Crystal & Space group & Case & Method & Remark & Result \\
\hline
α-quartz SiO2(0001) with 9.7 F per nm², after adsorbing 1.4 HF per nm² & - & 1.44 nm² cell & r2SCAN+rVV10 & a rebuilt layer, which a real surface needn't reach & mean Bader charge before modification of surface Si bonded to 1 F of the added atoms 3.37 e; mean net atomic charge (Bader) after modification, surface Si with 1 added F neighbours 3.38 e; mean d(Si–O) of intact back bonds, pre-modification, surface Si receiving 1 added F 1.610 Å; ⟨d(Si–O)⟩ of the intact back bonds after modification for surface Si bonded to 1 of the added F atoms 1.603 Å \\
amorphous Ga2O3 & - & O atom (bonded to 3 Ga at 1.86 to 1.90 Å) (the 4th highest in coupling of 4 such), defect-free, quenched sample 7 & DFT (r2SCAN) & such values missed their lab check; a learned potential made the glass & ¹⁷O quadrupolar coupling constant C_Q 5.36 MHz; electric-field-gradient (EFG) asymmetry η 0.40 \\
fluorinated bixbyite In$_2$O$_3$(111) with 3.4 bridging F per nm² & - & recoil ejection of F from the surface, PKA: outermost F, 2 F-In bonds to the surface, polar angle 25° from the outward normal, random unblocked azimuth, 1.78 nm² cell, 0 K & r2SCAN molecular dynamics & not checked against measurements & estimated residual outward kinetic energy of F after escape, for a recoil energy of 6.572 eV 0.15 eV; estimated residual outward kinetic energy of F after escape, for a recoil energy of 7.057 eV 0.53 eV; estimated residual outward kinetic energy of F after escape, for a recoil energy of 8.354 eV 1.59 eV \\
diamond cubic Si & Fd-3m & Se on Si's site next to interstitial Cl, charge 0, Cs symmetry, local vibrational mode: the only one, mainly a stretch of Si-Cl & HSE06 at r2SCAN's lattice & - & harmonic frequency calculated in the 64-atom host supercell with one k-point 561 cm-1 \\